Calculated properties

compound & system & functional & remark & potential energy (relative to the slab at rest and the projectile far away) [eV] \\
\hline
Ge(100)-2×1 fully covered by Cl-Ge-Ge-Cl dimers & one impact of a neutral 25 eV Ar atom, incident along the normal, aimed at a point 0.1 Å from the highest Ge atom, on a line that passes 0.70 Å from Cl 2.0 Å above the top and 0.10 Å from Ge at the top, slab at 0 K, at the moment of the greatest force on the projectile & PBEsol on r²SCAN geometries & not checked against measurements; one trajectory, not a mean & 10.84 \\
β-Si$_{3}$N$_{4}$(0001) with 6.0 F per nm² and 6.0 NH per nm² & one impact of a neutral 25 eV Ar atom, incident along the normal, on a line that passes 0.15 Å from H 0.7 Å above the top and 0.52 Å from N 0.2 Å below the top, slab at 0 K, at the moment of the greatest force on the projectile & PBEsol on r²SCAN geometries & not checked against measurements; one trajectory, not a mean & 10.92 \\
bare a-Al$_{2}$O$_{3}$ surface & one impact of a neutral 15 eV Ar atom, incident along the normal, aimed at a point 0.1 Å from the middle of the widest gap between the top atoms, on a line that passes 0.60 Å from O 1.6 Å below the top and 1.78 Å from Al 1.7 Å below the top, slab at 0 K, at the moment of the greatest force on the projectile & RPBE on r²SCAN geometries & not checked against measurements; one trajectory, not a mean; a learned potential made the glass & 6.16 \\
mixed Cl/F-terminated Si(100)-(2×1) made by exchanging 3.4 Cl per nm² for F on dimers fully capped with one Cl per dimer atom & one impact of a neutral 25 eV Ar atom, incident along the normal, on a line that passes 1.55 Å from F 1.5 Å above the top and 1.89 Å from Si at the top, slab at 0 K, at the moment of the greatest force on the projectile & PBEsol on r²SCAN geometries & not checked against measurements; one trajectory, not a mean & 11.86 \\